Calculated properties

gas-phase dissociation SnH2(OMe)2⁺ → SnH2(OMe) + OCH3⁺ (rearranged)
functional: ωB97M-V//ωB97X-D3(BJ)
remark: not checked against measurements
dissociation energy at 0 K: 1.34 eV

SiH3O⁻ + ZrCl3 fragmentation channel of gas-phase ZrCl3(OSiH3)⁻
functional: ωB97M-V//ωB97X-D3(BJ)
remark: not checked against measurements
dissociation energy at 0 K: 3.80 eV

fragmentation of gaseous ZrFCl2⁺ to ZrCl2⁺ and a neutral F atom
functional: ωB97M-V//ωB97X-D3(BJ)
remark: not checked against measurements
dissociation energy at 0 K: 6.12 eV

the gas-phase dissociation BMe2⁺ → BMe⁺ + CH3
functional: ωB97M-V//ωB97X-D3(BJ)
remark: not checked against measurements
dissociation energy at 0 K: 6.04 eV

gas-phase fragmentation [GeOI]⁺ (rearranged structure) → [GeO]⁺ + I
functional: ωB97M-V//ωB97X-D3(BJ)
remark: not checked against measurements; unsure, as CCSD(T) disagrees
dissociation energy at 0 K: 2.89 eV

gas-phase dissociation WO2Me2⁺ → W(O)Me2⁺ + O
functional: ωB97M-V//ωB97X-D3(BJ)
remark: not checked against measurements
dissociation energy at 0 K: 4.35 eV

the gas-phase dissociation As(tBu)Cl2⁺ → As(tBu)Cl⁺ + Cl
functional: ωB97M-V//ωB97X-D3(BJ)
remark: not checked against measurements
dissociation energy at 0 K: 2.36 eV

the gas-phase dissociation n-C3F7⁻ → C3F6⁻ + F, parent molecule: heptafluoropropyl radical
functional: ωB97M-V//ωB97X-D3(BJ)
remark: not checked against measurements
dissociation energy at 0 K: 4.26 eV